At the DFT-HSE06 level, a Si–C defect pair (SiAl–CO) in alpha-aluminium oxide (R-3c, No. 167) (charge +2, spin 1/2, about C1 symmetry, nucleus: Al with 6 O at 1.83 to 2.01 Å, 2.95 Å from the atom with the most spin) shows a ²⁷Al quadrupolar coupling constant of 5.78 MHz, a η of 0.54, a net spin within the atom's Voronoi cell of 0.006 electrons, a PAW-sphere s spin population of the atom of 0.002 electrons, a l = 1 component of the spin population in the atom's PAW sphere of 0.003 electrons and a d-orbital spin population in the atom's PAW sphere of 0.001 electrons.